Simulation summary

formula	system	theory	remark	(0/-1) charge transition level above the VBM of Si0.25Ge0.75 [eV]
a Si vacancy near the interface of SiO2 on relaxed Si0.25Ge0.75(001)	1.0 Å into the Si0.25Ge0.75 from interface 1, at a site bonded to 1 Ge + 1 O + 2 Si	HISS	one site in one model; a nearby site is lower; a lower state of another sort isn't counted; includes a wider rearrangement of the stack; its rebonding leaves an atom further out short of a bond; the same calculation in HSE06 missed its lab check	0.21